Crystal & System & Method & Remark & Result \\
\hline
amorphous phase of In-Ga-Zn-O with 5:1:3 cation stoichiometry & O atom (of those within 4 Å) whose 1s level changes most at an O vacancy (charge +2) & r2SCAN with a full core hole & such values missed their lab check; a learned potential made the glass; some sites aren't minima in HSE06; some sites include a lasting rearrangement of the glass & avg. O K-edge XAS ΔE_onset (16 sites, ref. same atom without defect) -0.29 eV; O K-edge absorption onset shift relative to the same atom without the defect, minimum over 16 sites -0.90 eV; change in onset energy of an atom's O K-edge absorption on introducing the defect, highest of 16 sites 0.13 eV; 1σ scatter of the energy shift of the O K-edge XAS onset over 16 sites 0.30 eV; site-averaged O K-edge onset shift ΔE_onset for O bonded to 2 In and 2 Zn (3 sites, relative to the same atom in the defect-free cell) -0.65 eV; site-averaged O K-edge onset shift ΔE_onset for O bonded to 3 In and 1 Zn (4 sites, relative to the same atom in the defect-free cell) -0.07 eV \\
amorphous In-Ga oxide (In:Ga = 3:1) & O atom (neighbours Ga at 1.83 Å (which has 4 O), In at 2.09 Å (5 O), In at 2.15 Å (5 O); 3.02 Å from the defect) at an O vacancy (charge 0; the missing O was bonded to 3 In and 1 Ga; nearest metals Ga at 1.5 Å, In at 1.8 Å, In at 2.4 Å, In at 3.3 Å and Ga at 3.3 Å) & LAK with a full core hole on r2SCAN geometries & such values missed their lab check; a learned potential made the glass & O K-edge absorption onset shift relative to the same atom without the defect -0.65 eV; O K-edge XAS centroid shift vs. the same atom in the defect-free structure 0.02 eV \\